Calculations on tetragonal HfGeO4 (P-4m2, no. 115) with PBE yield a formation energy of -2.27 eV atom⁻¹.

With PBE, we obtain for ErCoSi3 (Cmmm) a formation energy of -0.65 eV atom⁻¹.

Calculations on LiCa2BiO4 (P4/mmm) with PBE+rVV10L (remark: doubtful: it includes the strain energy of another functional's geometry) yield a formation energy of -1.80 eV atom⁻¹.

With SevenNet-0 (machine-learned potential), we obtain for ZnCdCu2F8 (Cccm) a formation energy of -1.82 eV atom⁻¹.

With PET-MAD-S 1.6 (machine-learned potential), we obtain for monoclinic Nb3AsP2 (Cm, no. 8) (Cm atomic arrangement with 25% mixed pairs) a formation energy of -1.00 eV atom⁻¹.

Calculations on TaNbW2 (C2/m) (C2/m order with 44% unlike pairs) with PBEsol yield a formation energy of -0.06 eV atom⁻¹.

Calculations on monoclinic scandium niobium oxide ScNbO4 (P21, no. 4) with PBEsol yield a formation energy of -3.19 eV atom⁻¹.

Experiment gives SiC (3C, F-43m) a formation enthalpy of -0.325 eV/atom (298 K). Calculations on 14H-SiC with PET-OMat-S (machine-learned potential) yield a formation energy of -0.26 eV atom⁻¹.

Calculations on monoclinic scandium indium aluminum nitride Sc2InAlN4 (C2/m, no. 12) with LDA yield a formation energy of -1.52 eV atom⁻¹.

Calculations on monoclinic Ga4PSb2As (Pm, no. 6) with PBEsol+D3(BJ) yield a formation energy of -0.17 eV atom⁻¹.

When YAlO3 (perovskite, Pnma) is measured, the formation enthalpy is -1813.4 kJ/mol (298 K). With PBEsol, we obtain for YAlO3 (R-3c) a formation energy of -3.40 eV atom⁻¹.

Calculations on rhombohedral Al4PAs3 (R3m, no. 160) with PBEsol yield a formation energy of -0.46 eV atom⁻¹.

Calculations on tetragonal GeBiInTe4 (I-4m2, no. 119) with PET-OMat-S (machine-learned potential) yield a formation energy of -0.07 eV atom⁻¹.

Calculations on rhombohedral SbFeO3 (R3c, no. 161) (FM ordering) with LAK (remark: doubtful: it includes the strain energy of another functional's geometry) yield a formation energy of -1.35 eV atom⁻¹.

With rev-vdW-DF2, we obtain for trigonal SnGe2C (P3m1, no. 156) a formation energy of 0.46 eV atom⁻¹.

Calculations on cubic Lu-Pt-Cu compound LuPtCu4 (F-43m, no. 216) with PBE yield a formation energy of -0.40 eV atom⁻¹.

With MACE-MPA-0 (machine-learned potential), we obtain for trigonal W3NbSe6Te2 (P3m1, no. 156) (remark: doubtful: it includes the strain energy of another functional's geometry) a formation energy of -0.47 eV atom⁻¹.

Calculations on rhombohedral Ag5NI2 (R-3m, no. 166) with PET-OMat-S (machine-learned potential) yield a formation energy of 0.32 eV atom⁻¹.

Calculations on tetragonal RbAu3BrICl2 (P4/mmm, no. 123) with WC (remark: doubtful: it includes the strain energy of another functional's geometry) yield a formation energy of -0.25 eV atom⁻¹.

With PBE, we obtain for tetragonal strontium zirconium titanium oxide Sr2ZrTiO6 (P4mm, no. 99) a formation energy of -3.17 eV atom⁻¹.

Calculations on Zn2SnSiO6 (R3) with vdW-DF yield a formation energy of -2.02 eV atom⁻¹.

Calculations on Pb4S2SeTe (P3m1) with r²SCAN (remark: doubtful: it includes the strain energy of another functional's geometry) yield a formation energy of -0.47 eV atom⁻¹.

Calculations on tetragonal potassium magnesium yttrium nitride KMgYN2 (P-4m2, no. 115) with LDA yield a formation energy of -0.88 eV atom⁻¹.

With RPBE, we obtain for TiNbMo2 (Imm2) a formation energy of -0.12 eV atom⁻¹.

Calculations on monoclinic zirconium niobium iridium silicide ZrNb2IrSi4 (Pm, no. 6) with PBE (remark: doubtful: it includes the strain energy of another functional's geometry) yield a formation energy of -0.53 eV atom⁻¹.

In experiments on VO2 (P42/mnm), the formation enthalpy is -713 kJ/mol (tetragonal). With PBEsol, we obtain for rutile VO2 (P42/mnm) (remark: doubtful: it includes the strain energy of another functional's geometry) a formation energy of -2.44 eV atom⁻¹.

Calculations on NbP (P-6m2) with PBEsol yield a formation energy of -1.10 eV atom⁻¹.

Calculations on trigonal Sn3GeS2Se6 (P-3m1, no. 164) with PET-OMAD-S+D3(BJ) (machine-learned potential) yield a formation energy of -0.36 eV atom⁻¹.

With PBE, we obtain for monoclinic Ca2SnTeO6 (C2/m, no. 12) a formation energy of -1.98 eV atom⁻¹.

Calculations on tetragonal SnGeS2 (P4/mmm, no. 123) with PBEsol yield a formation energy of -0.33 eV atom⁻¹.

With PBE+D3(BJ), we obtain for trigonal ZrHfS3Se (P3m1, no. 156) a formation energy of -1.59 eV atom⁻¹.

Calculations on trigonal GeY2Sb2Te7 (P3m1, no. 156) with LDA (remark: doubtful: it includes the strain energy of another functional's geometry) yield a formation energy of -0.65 eV atom⁻¹.